Simulation summary

Formula & Symmetry & Case & Method & Mean electron mass [m_e] \\
\hline
MgZn4Se4Te & Imm2 & -3.6% biaxial strain in the (001) plane, other dimensions held & DFT (PBEsol) & 0.12 \\
LaY$_2$O$_4$I & P4/mmm & - & BEEF-vdW & 0.85 \\
davemaoite (CaSiO$_3$) & Pm-3m & -3% uniaxial strain parallel to [001] & PBEsol+D3 & 0.52 \\
MgSc$_2$SiO$_6$ & R-3 & - & DFT (PBEsol) & 1.70 \\